First-principles data

Calculations on the (010) surface of Au2Ag3 in Immm (8.2 Å film) with DFT (PBEsol) yield a vacuum work function of 4.61 eV. Calculations on a (11-20)-oriented CsLaTe2 surface in R3m (11.7 Å thick film) with PBEsol+D3(BJ) yield an ionization potential of 3.86 eV. With r²SCAN+D3(BJ), we obtain for ordered GaP0.6Sb0.4 in Imm2 a formation energy of -0.35 eV atom⁻¹. Calculations on a (11-20)-oriented ZrTi2Pt3Si3 surface in P3m1 (6.3 Å thick film) with r2SCAN meta-GGA yield a surface formation energy of 2.21 J m-2. With DFT (PBEsol), we obtain for a (10-10)-oriented hafnium(III) nitride surface in P63/mmc (10.8 Å thick film) a density of states N(E) averaged over approximately E_F ± 0.2 eV of 0.377 states/eV per atom. Calculations on RuIr3 in Pm-3m with TM yield a density of states N(E) averaged over approximately E_F ± 0.2 eV of 0.945 states/eV per atom and a ⟨v_F⟩ of 6.565 10⁵ m/s. With r²SCAN+D3(BJ), we obtain for a tellurium atom occupying a sulfur lattice site (Te_{S}) (site 1 of 3) in ordered HfS0.6Se1.4 in P3m1 (substitution level 1/9) a length of lattice vector a of 3.717 Å, a c of 30.84 Å, an average distance from the dopant site to its 3 nearest neighbors of 2.869 Å and a volume change per atom of 1.719 %. With HSE06+D3, we obtain for a nanosheet of Hf2ZrS4Se2 in C2 (3-layer) a cleavage energy E_cl of 0.25 J m-2. With r2SCAN meta-GGA, we obtain for ordered Cd0.8Zn0.2Te in Cm an effective mass of electrons of 0.09 mₑ. With DFT (PBEsol), we obtain for the (010) surface of SrFe2ZrO6 in Pmn21 (11.0 Å film) (remark: not the ground state) an average nearest-neighbor distance of 1.984 Å, a film thickness measured between the outermost atomic centers of 9.765 Å and a shortest interatomic distance of 1.860 Å. With HSE06 hybrid DFT, we obtain for neutral phosphorus on the copper site (P_{Cu}) (site 2 of 2) in Y2Cu2P3 in P-1 (28-site supercell) (remark: doubtful: the average over energy may be far from the value at the Fermi level itself, and can even change the other way) a density of states N(E) averaged over approximately E_F ± 0.4 eV of 0.120 states/eV per atom. Calculations on a gallium atom occupying a silicon lattice site (Ga_{Si}) (site 4 of 8) in Si8CGe7 in Pm (Ga doping level: 12.5%) with r2SCAN meta-GGA yield a length of lattice vector a of 6.663 Å, a b of 3.785 Å, a c of 12.81 Å, an average distance from the dopant site to its 4 nearest neighbors of 2.450 Å and a volume change per atom of 0.699 %. Calculations on a (10-10)-oriented Y3Pt2AgIn3 surface in P-62m (13.3 Å thick film) with HSE06 hybrid DFT yield a density of states N(E) averaged over approximately E_F ± 0.2 eV of 0.501 states/eV per atom. Calculations on a (001)-oriented CaMnF6 surface in Fm-3m (8.1 Å thick film) with DFT (PBEsol) yield a maximum local spin moment of 2.657 Bohr magnetons. Calculations on the (10-10) surface of Mg2Tl in P-62m (7.0 Å film) with r2SCAN meta-GGA (remark: doubtful) yield a density of states N(E) averaged over approximately E_F ± 0.2 eV of 0.246 states/eV per atom. With rMS-RPBEl, we obtain for a neutral H interstitial in FeSeS in P213 (24-atom cell, from the pure elements) (remark: doubtful: it includes the strain energy of another functional's geometry) an E_f of 1.85 eV. With HSE06 hybrid DFT, we obtain for a neutral native sulfur interstitial (S_{i}) in CdZn2S3 in R3m (24-site supercell) a computed largest energy gap near the Fermi level of 2.285 eV and a computed energy of the lowest unoccupied state relative to the highest occupied state of 2.285 eV. With DFT (PBEsol), we obtain for Hf substituting for V (site 3 of 5) in V11Ru in C2/m (1 in 22) a substitution energy of 0.96 eV. With HSEsol, we obtain for a (010)-oriented Ti2WCo3Ge3 surface in Amm2 (15.7 Å thick film) a magnetic moment per atom of 0.44 μB/atom. Calculations on a (010)-oriented SrAu2Sn2 surface in P21/m (4.6 Å thick film) with HSE06 hybrid DFT yield a vacuum work function of 3.49 eV. With WC, we obtain for a bismuth atom occupying a molybdenum lattice site (Bi_{Mo}) (site 1 of 2) in beta-magnesium molybdate (substitution level 1/4) a net spin magnetisation per cell of 1 Bohr magnetons and a maximum local spin moment of 0.349 Bohr magnetons. With r2SCAN meta-GGA, we obtain for Ge substituting for As (next to 3 Al and 1 In) in In4Al3As7 in Imm2 (1 in 14) a length of lattice vector a of 4.174 Å, a b of 29.49 Å, a c of 5.912 Å, an average distance from the dopant site to its 4 nearest neighbors of 2.507 Å and a volume change per atom of 0.249 %. Calculations on a film, in (10-10) orientation, of YbZnPb (thickness: approx. 8 Å) with HSE12 yield a computed E_gap of 0.00 eV. Calculations on a (11-20)-oriented BeCd3S2Te2 surface in R3m (8.4 Å thick film) with HSE12 yield a computed E_gap of 2.68 eV. With DFT-LDA, we obtain for gallium monosulfide in C2/m an effective mass of electrons of 0.28 mₑ. Calculations on a nitrogen atom occupying an oxygen lattice site (N_{O}) (site 3 of 4) in strontium tetraborate in Pmn21 (substitution level 1/28) with r²SCAN+D3(BJ)-ATM yield a net spin magnetisation per cell of 1 Bohr magnetons and a maximum local spin moment of 0.503 Bohr magnetons. Calculations on a (0001)-oriented potassium calcium bromide surface in R-3 (14.3 Å thick film) with WC (remark: doubtful: it includes the strain energy of another functional's geometry) yield a surface formation energy of 0.12 J m-2. With r²SCAN+SOC, we obtain for an arsenic atom occupying a selenium lattice site (As_{Se}) in TiSnS3Se in Imm2 (substitution level 1/6) a density of states N(E) averaged over approximately E_F ± 0.4 eV of 0.210 states/eV per atom. With HSE06 hybrid DFT, we obtain for CdAg5Al10 in Cm (far configuration) a density of states N(E) averaged over approximately E_F ± 0.4 eV of 0.290 states/eV per atom. Calculations on a neutral Te vacancy (site 1 of 4) in a sheet of Sb4SSeTe4 (20-atom cell) with DFT-LDA (remark: doubtful) yield an E_vac − E_CBM of 4.53 eV. Calculations on CuAlF6 in R-3 with DFT (PBEsol) yield a magnetic moment per atom of 0.25 μB/atom. Calculations on a (010)-oriented lithium monophosphide surface in P21/c (12.3 Å thick film) with DFT (PBEsol) yield a surface formation energy of 0.82 J m-2.